Simulation summary

We ran DFT-PBE on GeScGaSe4 (I-4m2) and found that its DOS at the Fermi level is 0.300 states/eV per atom.
We ran DFT-PBEsol on body-centered cubic niobium metal and found that its DOS at the Fermi level is 1.488 states/eV per atom and its mean carrier speed at the Fermi energy is 5.959 10⁵ m/s.
We ran DFT-PBEsol on CrFeZnAl (P4mm, no. 99) and found that its DOS at the Fermi level is 0.531 states/eV per atom, its mean carrier speed at the Fermi energy is 2.634 10⁵ m/s, its electron spin polarization in an energy window around E<sub>F</sub> is -45.79 % and its maximum atom-resolved spin moment is 3.133 Bohr magnetons.
We ran DFT-r2SCAN on In<sub>4</sub>Sb<sub>3</sub>I<sub>3</sub> (P2/m, no. 10) (biaxially strained by -0.75% in the (001) plane) and found that its DOS at the Fermi level is 0.294 states/eV per atom.
When platinum monogermanide (F-43m, no. 216) (at 4 GPa) is calculated with PW91, the DOS at the Fermi level is 0.426 states/eV per atom, the mean carrier speed at the Fermi energy is 9.355 10⁵ m/s, the C<sub>11</sub> is 114.1 GPa, the C<sub>12</sub> is 126.2 GPa and the C<sub>44</sub> is -14.97 GPa.
When Ta2NbN3 (P-62m) (at 4 GPa) is calculated with DFT-PBE, the DOS at the Fermi level is 0.121 states/eV per atom.
When CdI2-type vanadium ditelluride is calculated with PBE+D3(BJ), the DOS at the Fermi level is 0.594 states/eV per atom, the mean carrier speed at the Fermi energy is 3.457 10⁵ m/s, the electron spin polarization in an energy window around E<sub>F</sub> is -6.53 % and the maximum atom-resolved spin moment is 0.755 Bohr magnetons.
When MoReTe<sub>4</sub> (P-6m2, no. 187) is calculated with DFT-PBE, the DOS at the Fermi level is 0.540 states/eV per atom and the maximum atom-resolved spin moment is 0.000 Bohr magnetons.
When HgGeN2 (P-6m2) is calculated with vdW-DF (remark: doubtful), the DOS at the Fermi level is 0.813 states/eV per atom and the mean carrier speed at the Fermi energy is 2.670 10⁵ m/s.
When Ga4Se3Te3 (Cm) is calculated with PBE+D3(BJ), the DOS at the Fermi level is 0.264 states/eV per atom.
When PdPtGeSi (Pm, no. 6) (at 2.5 GPa) is calculated with DFT-r2SCAN, the DOS at the Fermi level is 0.241 states/eV per atom.
We ran WC on InBSbAs (Pmm2) and found that its DOS at the Fermi level is 0.520 states/eV per atom and its mean carrier speed at the Fermi energy is 5.977 10⁵ m/s.